DFT results

According to DFT (r2SCAN), the (10-14) surface of MnFe in R-3m has an electron work function of 4.0 eV.

According to DFT (r2SCAN), Pd6Se(2 1 0) in Pnma has an electron work function of 4.8 eV.

According to DFT (r2SCAN), LuScVFe3(11-20) in R3m has an electron work function of 3.9 eV.

According to DFT (r2SCAN), LuMn2Al4(3 0 1) in I4/mmm has an electron work function of 3.9 eV.

At the DFT (r2SCAN) level, LaFe5P3(0 1 0) in Cmcm shows an electron work function of 3.3 eV.

At the r2SCAN+rVV10 level, CoZn2Sn(1 0 0) in P4_2/mnm (spin-paired calculation) shows an electron work function of 4.3 eV.

According to DFT (r2SCAN), the (110) surface of NiGaAl in F-43m (no spin) has an electron work function of 4.6 eV.

According to DFT (r2SCAN), the (11-22) surface of beta-Nb2C in P-31m has an electron work function of 3.7 eV.